Crystal  Functional  Remark  Result
a-Be0.6Ti0.4O1.4/GaN  r2SCAN with hybrid band edges  a learned potential made the glass; this method failed a lab check: barrier for electrons  electron barrier height 0.905 eV
Hf5Ge3/diamond(111) stack  r2SCAN with HSE06 band edges  this method failed its lab check  Schottky barrier Φn 3.98 eV; Schottky barrier Φp 1.32 eV